AgCu2PSe4 (space group I-42m) by r2SCAN+rVV10 → computed bandgap 0.55 eV
hollandite TiO2 (space group I4/m) by DFT-HSE06 → computed bandgap 4.24 eV [experiment: TiO2 (phase not stated): band gap = 3.05 eV (at T above 800 K)]
CsBiHgSe3 (space group Cmcm) by G0W0 with spin-orbit coupling → computed bandgap 1.35 eV
BiDy3O3 (space group C2/m) by DFT-HSE06 (remark: 4f levels left out) → computed bandgap 0.67 eV